Calculated properties

compound	symmetry	case	theory	remark	formation enthalpy [eV]
LaMg$_3$Rh$_8$	Cm	neutral Mg$_{\mathrm{Rh}}$ (site 4 of 4), 36-atom cell, from the pure elements	r²SCAN+SOC	doubtful: it includes the strain energy of another functional's geometry	-0.24